When the reaction hfac* + O* → CF₃C(O)CC(CF₃)O* + OH* on Rh(100) (hfac: hexafluoroacetylacetonate) is calculated with rev-vdW-DF2 (remark: the barrier may be too low, as DFT didn't follow the whole path), the breaking C-H bond distance at the TS is 1.58 Å, the H–O distance in the transition state, forming bond is 1.10 Å, the modulus of the imaginary harmonic frequency of the transition structure on a rigid slab is 474 cm^-1, the net Bader charge of the adsorbate at the transition state is -1.63 e and the ZPE correction to Ea,fwd is -0.13 eV.
When the decomposition of surface-bound CH₃C(O)₂CHC(CH)O to surface-bound CH₃C(O)₂CHC(C)O and hydrogen adatom on Ir(100) is calculated with rev-vdW-DF2, the breaking C-H bond distance at the TS is 1.44 Å, the modulus of the imaginary harmonic frequency of the transition structure on a rigid slab is 742 cm^-1, the net Bader charge of the adsorbate at the transition state is -1.43 e and the ZPE correction to Ea,fwd is -0.13 eV.
When the reaction HCHO* → HCO* + H* on Ru(0001) precovered with 3.1 Me-amd per nm² (1.59 nm² cell, Me-amd: N,N'-dimethylacetamidinate) is calculated with rev-vdW-DF2, the breaking C-H bond distance at the TS is 1.59 Å, the modulus of the imaginary harmonic frequency of the transition structure on a rigid slab is 629 cm^-1, the net Bader charge of the adsorbate at the transition state is -0.70 e and the ZPE correction to Ea,fwd is -0.07 eV.